According to PBE+D3(BJ), trigonal Hf2 S3 Se3 V1 in #156 (remark: doubtful) has a net spin moment of 0.11 Bohr magnetons per atom.
When FePd (disordered fcc, Fm-3m) at ambient pressure is measured, the saturation moment per atom is 1.5 μB (298 K, atomically disordered). According to DFT-LDA, L10 FePd in P4/mmm (at 1.5 GPa) has a net spin moment of 1.57 Bohr magnetons per atom.
At the r²SCAN level, rhombohedral Ba1 Mn4 Ni3 O12 in #148 shows a net spin moment of 0.90 Bohr magnetons per atom.
According to GGA-PBEsol, rhombohedral Fe4 Pb1 Si3 in #146 has a net spin moment of 0.51 Bohr magnetons per atom.
According to DFT-LDA, TaMoCo4Ni2 in Amm2 (+1.6% biaxial strain in the (010) plane) has a net spin moment of 0.07 Bohr magnetons per atom.
At the PBE+U level, BaAgNi2F7 in Imma shows a net spin moment of 0.00 Bohr magnetons per atom.
According to revPBE, tetragonal Mn1 Se1 in #119 has a net spin moment of 0.00 Bohr magnetons per atom.
According to r²SCAN, BaCoF4 in Cmc21 (+1% biaxial strain in the (001) plane, other dimensions held) has a net spin moment of 0.50 Bohr magnetons per atom.
According to SCAN, monoclinic ordered MnGeSe1.5Te0.5 in #6 (-2.4% uniaxial strain parallel to [100]) has a net spin moment of 1.24 Bohr magnetons per atom.
According to PBE0, Sr2GeMnO6 in P-3m1 (on the lattice of Sr2PbMnO6) has a net spin moment of 0.30 Bohr magnetons per atom.
At the WC level, tetragonal Co3 Mn3 Sn2 in #115 (-0.8% (001) biaxial strain) shows a net spin moment of 1.47 Bohr magnetons per atom.
At the DFT-LDA level, tetragonal Cd1 Mn2 Ni1 in #123 shows a net spin moment of 1.81 Bohr magnetons per atom.